transition-state theory on HSE06-D3(BJ)//r2SCAN+rVV10 predicts that the reaction CCTBA → Co2(CO)5(C6H10)* + CO (CCTBA = dicobalt hexacarbonyl tert-butylacetylene) on non-crystalline SiO2 with 4.1 surface OH groups per square nanometer (1.45 nm² cell, gas at 10 Pa) (remark: r2SCAN+rVV10 missed its lab check on sticking probabilities; a lower path may exist; its electronic state is in doubt; one patch of a glass that a learned potential made; the saddle may be that of another motion; the slab has a lower form) has a log10 of net reaction events per site per second at 150 °C, disregarding competing reactions of -6.4, a log10 of net reaction events per site per second at 250 °C, disregarding competing reactions of -5.3, a log10 of net reaction events per site per second at 350 °C, disregarding competing reactions of -4.5 and a log10 of net reaction events per site per second at 450 °C, disregarding competing reactions of -3.9.
transition-state theory on HSE06-D3(BJ)//r2SCAN+rVV10 gives the reaction Mo(CO)6 → Mo(CO)5* + CO at a full inhibitor layer of butylamine (bound by BuNH2 → C4H11N*; 1.7 per nm²), less one molecule per cell, on a-Si3N4 surface bearing 4.3 NH2 groups and 4.3 NH groups per nm² (1.16 nm² cell, gas at 10 Pa) (remark: not checked against measurements; its edge-sharing tetrahedra may be unusually reactive; one patch of a glass that a learned potential made; the slab has a lower form; with estimated vibrations) a log10 of net reaction events per site per second at 150 °C, disregarding competing reactions of -7.2, a log10 of net reaction events per site per second at 250 °C, disregarding competing reactions of -5.9 and a log10 of net reaction events per site per second at 350 °C, disregarding competing reactions of -5.0.
transition-state theory on optB88-vdW//r2SCAN+rVV10 gives the reaction Hf(NMe2)4 → Hf(NMe2)3* + NMe2* (Hf(NMe2)4 = tetrakis(dimethylamido)hafnium) at a full inhibitor layer of N,N-dimethylaniline (bound by PhNMe2 → C8H10N* + ½ H2; 1.9 per nm²) on bare Ru(0001) (1.57 nm² cell, gas at 10 Pa) (remark: not checked against measurements; from a constrained structure, not a true saddle; the inhibitors move aside, over an unknown barrier; the product can fall back, so it assumes a further step that takes 1 s; with estimated vibrations) a log10 of net reaction events per site per second at 150 °C, disregarding competing reactions of -23.0, a log10 of net reaction events per site per second at 250 °C, disregarding competing reactions of -22.3 and a log10 of net reaction events per site per second at 350 °C, disregarding competing reactions of -21.9.
transition-state theory on optB88-vdW//r2SCAN+rVV10 gives the reaction MoCl5 → MoCl4* + Cl* at a full inhibitor layer of benzenethiol (bound by PhSH → C6H5* + S* + ½ H2; 2.0 per nm²), less one molecule per cell, on W (110), bare (1.48 nm² cell, gas at 10 Pa) (remark: not checked against measurements; from a constrained structure, not a true saddle; with estimated vibrations) a log10 of net reaction events per site per second at 250 °C, disregarding competing reactions of 4.1, a log10 of net reaction events per site per second at 400 °C, disregarding competing reactions of 4.1 and a log10 of net reaction events per site per second at 550 °C, disregarding competing reactions of 4.0.
transition-state theory on r2SCAN+rVV10 gives the reaction [C5HF6O2]* + MoCl5 → Cl* + [C5HF6O2]MoCl4 at a full inhibitor layer of hexafluoroacetylacetone (enol) (bound by Hhfac + OH* → C5HO2F6* + H2O; 2.7 per nm²), less one molecule per cell, on amorphous Al2O3 with 7.2 OH per nm² (1.11 nm² cell, gas at 10 Pa) (remark: not checked against measurements; from a constrained structure, not a true saddle; one patch of a glass that a learned potential made; the separated products may be too high; the slab has a lower form; the true top may be higher; with estimated vibrations) a log10 of net reaction events per site per second at 250 °C, disregarding competing reactions of -5.5, a log10 of net reaction events per site per second at 400 °C, disregarding competing reactions of -4.6 and a log10 of net reaction events per site per second at 550 °C, disregarding competing reactions of -3.9.
transition-state theory on rev-vdW-DF2//r2SCAN+rVV10 predicts that the reaction O-H* + MoO2Cl2 → O-MoO2Cl* + HCl at a full inhibitor layer of trimethoxy(propyl)silane (bound by Si(nPr)(OMe)3 + H* → SiC5H13O2* + CH4O; 2.5 per nm²) on non-crystalline HfO2 with 6.7 surface OH groups per square nanometer (1.19 nm² cell, gas at 10 Pa) (remark: not checked against measurements; from a constrained structure, not a true saddle; one patch of a glass that a learned potential made; other bonds change too; with estimated vibrations) has a log10 of net reaction events per site per second at 250 °C, disregarding competing reactions of -11.4, a log10 of net reaction events per site per second at 400 °C, disregarding competing reactions of -9.0 and a log10 of net reaction events per site per second at 550 °C, disregarding competing reactions of -7.5.